Relaxed structures from a DFT study of CCHCHCHC adsorbed on Ir(100)

They can include metastable forms and reference structures, such as a clean host or a free molecule. Learned potentials proposed many of the starting structures, and made any amorphous part.

A slab (C5H3Ir80), relaxed in rev-vdW-DF2 with the first 48 atoms held:
88
Lattice="10.9144 0 0 0 10.9144 0 0 0 25" pbc="T T F"
Ir 0 0 6
Ir 2.729 0 6
Ir 5.457 0 6
Ir 8.186 0 6
Ir 0 2.729 6
Ir 2.729 2.729 6
Ir 5.457 2.729 6
Ir 8.186 2.729 6
Ir 0 5.457 6
Ir 2.729 5.457 6
Ir 5.457 5.457 6
Ir 8.186 5.457 6
Ir 0 8.186 6
Ir 2.729 8.186 6
Ir 5.457 8.186 6
Ir 8.186 8.186 6
Ir 1.364 1.364 7.929
Ir 4.093 1.364 7.929
Ir 6.822 1.364 7.929
Ir 9.55 1.364 7.929
Ir 1.364 4.093 7.929
Ir 4.093 4.093 7.929
Ir 6.822 4.093 7.929
Ir 9.55 4.093 7.929
Ir 1.364 6.822 7.929
Ir 4.093 6.822 7.929
Ir 6.822 6.822 7.929
Ir 9.55 6.822 7.929
Ir 1.364 9.55 7.929
Ir 4.093 9.55 7.929
Ir 6.822 9.55 7.929
Ir 9.55 9.55 7.929
Ir 0 0 9.859
Ir 2.729 0 9.859
Ir 5.457 0 9.859
Ir 8.186 0 9.859
Ir 0 2.729 9.859
Ir 2.729 2.729 9.859
Ir 5.457 2.729 9.859
Ir 8.186 2.729 9.859
Ir 0 5.457 9.859
Ir 2.729 5.457 9.859
Ir 5.457 5.457 9.859
Ir 8.186 5.457 9.859
Ir 0 8.186 9.859
Ir 2.729 8.186 9.859
Ir 5.457 8.186 9.859
Ir 8.186 8.186 9.859
Ir 1.363 1.362 11.819
Ir 4.094 1.361 11.819
Ir 6.819 1.361 11.805
Ir 9.552 1.361 11.805
Ir 1.363 4.096 11.819
Ir 4.093 4.096 11.819
Ir 6.819 4.096 11.805
Ir 9.552 4.096 11.805
Ir 1.373 6.82 11.836
Ir 4.085 6.821 11.835
Ir 6.816 6.824 11.81
Ir 9.556 6.824 11.81
Ir 6.816 9.547 11.81
Ir 9.556 9.547 11.81
Ir 1.373 9.551 11.835
Ir 4.084 9.551 11.835
Ir 8.185 0.003 13.63
Ir 5.491 2.729 13.631
Ir 8.185 2.729 13.628
Ir 10.879 2.728 13.631
Ir 5.481 5.461 13.639
Ir 8.186 5.454 13.63
Ir 10.89 5.461 13.639
Ir 5.463 8.186 13.639
Ir 8.186 8.186 13.631
Ir 10.909 8.186 13.639
Ir 5.481 10.911 13.639
Ir 10.89 10.91 13.639
Ir 2.728 0.019 13.739
Ir 2.728 5.438 13.739
Ir 2.729 8.186 13.664
Ir 2.729 2.729 13.818
C 2.719 1.327 15.218
C 2.719 4.131 15.218
C 2.709 1.472 16.591
C 2.71 3.986 16.591
H 2.703 0.575 17.217
C 2.705 2.729 17.22
H 2.708 4.882 17.218
H 2.698 2.728 18.313

A slab (C5H3Ir80), relaxed in rev-vdW-DF2 with the first 48 atoms held:
88
Lattice="10.9144 0 0 0 10.9144 0 0 0 25" pbc="T T F"
Ir 0 0 6
Ir 2.729 0 6
Ir 5.457 0 6
Ir 8.186 0 6
Ir 0 2.729 6
Ir 2.729 2.729 6
Ir 5.457 2.729 6
Ir 8.186 2.729 6
Ir 0 5.457 6
Ir 2.729 5.457 6
Ir 5.457 5.457 6
Ir 8.186 5.457 6
Ir 0 8.186 6
Ir 2.729 8.186 6
Ir 5.457 8.186 6
Ir 8.186 8.186 6
Ir 1.364 1.364 7.929
Ir 4.093 1.364 7.929
Ir 6.822 1.364 7.929
Ir 9.55 1.364 7.929
Ir 1.364 4.093 7.929
Ir 4.093 4.093 7.929
Ir 6.822 4.093 7.929
Ir 9.55 4.093 7.929
Ir 1.364 6.822 7.929
Ir 4.093 6.822 7.929
Ir 6.822 6.822 7.929
Ir 9.55 6.822 7.929
Ir 1.364 9.55 7.929
Ir 4.093 9.55 7.929
Ir 6.822 9.55 7.929
Ir 9.55 9.55 7.929
Ir 0 0 9.859
Ir 2.729 0 9.859
Ir 5.457 0 9.859
Ir 8.186 0 9.859
Ir 0 2.729 9.859
Ir 2.729 2.729 9.859
Ir 5.457 2.729 9.859
Ir 8.186 2.729 9.859
Ir 0 5.457 9.859
Ir 2.729 5.457 9.859
Ir 5.457 5.457 9.859
Ir 8.186 5.457 9.859
Ir 0 8.186 9.859
Ir 2.729 8.186 9.859
Ir 5.457 8.186 9.859
Ir 8.186 8.186 9.859
Ir 1.376 1.359 11.796
Ir 4.116 1.352 11.795
Ir 6.834 1.373 11.819
Ir 9.555 1.38 11.812
Ir 1.36 4.09 11.809
Ir 4.089 4.079 11.831
Ir 6.824 4.08 11.822
Ir 9.548 4.112 11.812
Ir 1.335 6.815 11.839
Ir 4.064 6.804 11.832
Ir 6.808 6.825 11.801
Ir 9.544 6.845 11.806
Ir 4.093 9.546 11.808
Ir 1.369 9.56 11.805
Ir 6.817 9.566 11.806
Ir 9.542 9.578 11.803
Ir 0.006 0.007 13.63
Ir 5.463 0 13.634
Ir 8.185 0.011 13.64
Ir 5.477 2.719 13.647
Ir 5.449 5.463 13.634
Ir 8.107 5.526 13.635
Ir 2.726 8.199 13.638
Ir 5.451 8.191 13.633
Ir 8.17 8.216 13.626
Ir 10.9 8.255 13.624
Ir 2.747 10.904 13.631
Ir 2.784 2.683 13.711
Ir 2.708 5.466 13.711
Ir 8.231 2.777 13.759
Ir 10.858 5.64 13.778
Ir 0.063 2.679 13.855
C 1.528 3.522 14.92
C 9.608 3.628 14.904
C 1.5 4.705 15.701
C 9.83 4.812 15.67
C 0.226 5.381 15.926
H 8.984 5.311 16.162
H 2.344 4.97 16.35
H 0.247 6.273 16.556

A slab (C5H3Ir80), relaxed in rev-vdW-DF2 with the first 48 atoms held:
88
Lattice="10.9144 0 0 0 10.9144 0 0 0 25" pbc="T T F"
Ir 0 0 6
Ir 2.729 0 6
Ir 5.457 0 6
Ir 8.186 0 6
Ir 0 2.729 6
Ir 2.729 2.729 6
Ir 5.457 2.729 6
Ir 8.186 2.729 6
Ir 0 5.457 6
Ir 2.729 5.457 6
Ir 5.457 5.457 6
Ir 8.186 5.457 6
Ir 0 8.186 6
Ir 2.729 8.186 6
Ir 5.457 8.186 6
Ir 8.186 8.186 6
Ir 1.364 1.364 7.929
Ir 4.093 1.364 7.929
Ir 6.822 1.364 7.929
Ir 9.55 1.364 7.929
Ir 1.364 4.093 7.929
Ir 4.093 4.093 7.929
Ir 6.822 4.093 7.929
Ir 9.55 4.093 7.929
Ir 1.364 6.822 7.929
Ir 4.093 6.822 7.929
Ir 6.822 6.822 7.929
Ir 9.55 6.822 7.929
Ir 1.364 9.55 7.929
Ir 4.093 9.55 7.929
Ir 6.822 9.55 7.929
Ir 9.55 9.55 7.929
Ir 0 0 9.859
Ir 2.729 0 9.859
Ir 5.457 0 9.859
Ir 8.186 0 9.859
Ir 0 2.729 9.859
Ir 2.729 2.729 9.859
Ir 5.457 2.729 9.859
Ir 8.186 2.729 9.859
Ir 0 5.457 9.859
Ir 2.729 5.457 9.859
Ir 5.457 5.457 9.859
Ir 8.186 5.457 9.859
Ir 0 8.186 9.859
Ir 2.729 8.186 9.859
Ir 5.457 8.186 9.859
Ir 8.186 8.186 9.859
Ir 1.367 1.368 11.813
Ir 4.092 1.374 11.815
Ir 6.82 1.368 11.806
Ir 9.554 1.363 11.816
Ir 1.37 4.091 11.806
Ir 4.085 4.107 11.838
Ir 6.813 4.092 11.817
Ir 9.546 4.085 11.816
Ir 1.357 6.82 11.774
Ir 4.098 6.816 11.82
Ir 6.825 6.814 11.83
Ir 9.541 6.827 11.818
Ir 6.824 9.546 11.81
Ir 9.57 9.54 11.83
Ir 1.376 9.555 11.805
Ir 4.1 9.556 11.809
Ir 0.01 0.013 13.635
Ir 2.734 0.001 13.631
Ir 5.461 0.003 13.634
Ir 8.183 0.003 13.633
Ir 0.007 2.724 13.629
Ir 2.728 2.724 13.642
Ir 5.457 2.724 13.639
Ir 8.177 2.707 13.637
Ir 5.47 5.457 13.649
Ir 5.454 8.191 13.633
Ir 8.174 8.218 13.641
Ir 8.178 5.447 13.744
Ir 2.7 5.477 13.693
Ir 2.733 8.166 13.658
Ir 0.026 5.449 13.787
Ir 0.01 8.259 13.751
C 1.306 6.841 14.728
C 9.519 5.672 15.122
C 0.778 7.547 15.872
H 1.407 8.333 16.301
C 9.63 6.201 16.419
C 10.609 7.123 16.72
H 8.85 5.979 17.154
H 10.535 7.645 17.678

A slab (C5H3Ir80), relaxed in rev-vdW-DF2 with the first 48 atoms held:
88
Lattice="10.9144 0 0 0 10.9144 0 0 0 25" pbc="T T F"
Ir 0 0 6
Ir 2.729 0 6
Ir 5.457 0 6
Ir 8.186 0 6
Ir 0 2.729 6
Ir 2.729 2.729 6
Ir 5.457 2.729 6
Ir 8.186 2.729 6
Ir 0 5.457 6
Ir 2.729 5.457 6
Ir 5.457 5.457 6
Ir 8.186 5.457 6
Ir 0 8.186 6
Ir 2.729 8.186 6
Ir 5.457 8.186 6
Ir 8.186 8.186 6
Ir 1.364 1.364 7.929
Ir 4.093 1.364 7.929
Ir 6.822 1.364 7.929
Ir 9.55 1.364 7.929
Ir 1.364 4.093 7.929
Ir 4.093 4.093 7.929
Ir 6.822 4.093 7.929
Ir 9.55 4.093 7.929
Ir 1.364 6.822 7.929
Ir 4.093 6.822 7.929
Ir 6.822 6.822 7.929
Ir 9.55 6.822 7.929
Ir 1.364 9.55 7.929
Ir 4.093 9.55 7.929
Ir 6.822 9.55 7.929
Ir 9.55 9.55 7.929
Ir 0 0 9.859
Ir 2.729 0 9.859
Ir 5.457 0 9.859
Ir 8.186 0 9.859
Ir 0 2.729 9.859
Ir 2.729 2.729 9.859
Ir 5.457 2.729 9.859
Ir 8.186 2.729 9.859
Ir 0 5.457 9.859
Ir 2.729 5.457 9.859
Ir 5.457 5.457 9.859
Ir 8.186 5.457 9.859
Ir 0 8.186 9.859
Ir 2.729 8.186 9.859
Ir 5.457 8.186 9.859
Ir 8.186 8.186 9.859
Ir 9.569 1.348 11.788
Ir 1.371 1.363 11.807
Ir 4.108 1.375 11.836
Ir 6.83 1.362 11.821
Ir 1.341 4.097 11.812
Ir 4.065 4.089 11.801
Ir 6.81 4.094 11.817
Ir 9.535 4.1 11.822
Ir 1.346 6.83 11.817
Ir 4.082 6.834 11.818
Ir 6.819 6.816 11.817
Ir 9.534 6.824 11.83
Ir 1.367 9.549 11.811
Ir 4.088 9.564 11.806
Ir 6.824 9.556 11.811
Ir 9.562 9.558 11.791
Ir 2.729 0.001 13.636
Ir 0.008 2.719 13.629
Ir 2.717 2.731 13.636
Ir 2.676 5.461 13.625
Ir 10.894 5.455 13.647
Ir 2.73 8.198 13.637
Ir 10.909 8.195 13.638
Ir 0.009 10.91 13.633
Ir 5.453 10.908 13.642
Ir 8.206 10.906 13.628
Ir 8.252 2.643 13.709
Ir 5.437 2.746 13.708
Ir 5.32 5.457 13.669
Ir 5.464 8.181 13.74
Ir 8.223 8.201 13.722
Ir 8.114 5.387 13.924
C 7.317 3.779 14.914
C 6.875 7.452 14.908
C 6.135 3.949 15.689
C 7.013 6.24 15.661
C 5.778 5.371 15.756
H 5.754 3.197 16.389
H 4.959 5.692 16.41
H 7.755 6.202 16.475

A slab (C5H3Ir80), relaxed in rev-vdW-DF2 with the first 48 atoms held:
88
Lattice="10.9144 0 0 0 10.9144 0 0 0 25" pbc="T T F"
Ir 0 0 6
Ir 2.729 0 6
Ir 5.457 0 6
Ir 8.186 0 6
Ir 0 2.729 6
Ir 2.729 2.729 6
Ir 5.457 2.729 6
Ir 8.186 2.729 6
Ir 0 5.457 6
Ir 2.729 5.457 6
Ir 5.457 5.457 6
Ir 8.186 5.457 6
Ir 0 8.186 6
Ir 2.729 8.186 6
Ir 5.457 8.186 6
Ir 8.186 8.186 6
Ir 1.364 1.364 7.929
Ir 4.093 1.364 7.929
Ir 6.822 1.364 7.929
Ir 9.55 1.364 7.929
Ir 1.364 4.093 7.929
Ir 4.093 4.093 7.929
Ir 6.822 4.093 7.929
Ir 9.55 4.093 7.929
Ir 1.364 6.822 7.929
Ir 4.093 6.822 7.929
Ir 6.822 6.822 7.929
Ir 9.55 6.822 7.929
Ir 1.364 9.55 7.929
Ir 4.093 9.55 7.929
Ir 6.822 9.55 7.929
Ir 9.55 9.55 7.929
Ir 0 0 9.859
Ir 2.729 0 9.859
Ir 5.457 0 9.859
Ir 8.186 0 9.859
Ir 0 2.729 9.859
Ir 2.729 2.729 9.859
Ir 5.457 2.729 9.859
Ir 8.186 2.729 9.859
Ir 0 5.457 9.859
Ir 2.729 5.457 9.859
Ir 5.457 5.457 9.859
Ir 8.186 5.457 9.859
Ir 0 8.186 9.859
Ir 2.729 8.186 9.859
Ir 5.457 8.186 9.859
Ir 8.186 8.186 9.859
Ir 1.364 1.359 11.763
Ir 4.099 1.361 11.811
Ir 6.821 1.363 11.829
Ir 9.543 1.361 11.811
Ir 1.364 4.098 11.763
Ir 4.1 4.097 11.811
Ir 6.821 4.094 11.829
Ir 9.543 4.096 11.811
Ir 1.365 6.823 11.829
Ir 4.093 6.827 11.821
Ir 6.822 6.819 11.817
Ir 9.55 6.827 11.821
Ir 1.364 9.549 11.829
Ir 4.093 9.545 11.821
Ir 9.55 9.545 11.821
Ir 6.821 9.552 11.817
Ir 5.448 2.729 13.636
Ir 8.193 2.729 13.636
Ir 5.453 5.461 13.638
Ir 8.189 5.461 13.638
Ir 2.734 8.186 13.644
Ir 5.459 8.186 13.641
Ir 8.184 8.186 13.641
Ir 10.91 8.186 13.644
Ir 5.454 10.911 13.638
Ir 8.189 10.911 13.638
Ir 0.011 0.025 13.698
Ir 2.718 0.024 13.698
Ir 0.024 2.729 13.685
Ir 2.7 2.728 13.688
Ir 0.011 5.433 13.698
Ir 2.718 5.433 13.697
C 1.367 1.289 14.761
C 1.365 4.168 14.761
C 1.356 1.481 16.178
C 1.368 3.975 16.178
H 1.343 0.582 16.803
C 1.36 2.728 16.819
H 1.375 4.875 16.803
H 1.355 2.728 17.911
